Computed values

diamond cubic Si (Fd-3m), Tl on Si's site, charge 0, spin 1/2, about C3v symmetry, nucleus: Tl with 4 Si at 2.52 to 2.64 Å, part of the defect, 2.64 Å from the atom with the most spin
functional: r2SCAN on HSE06 geometries
remark: probably depends on the cell's size
spin density integrated over the atom's Voronoi cell: 0.075 electrons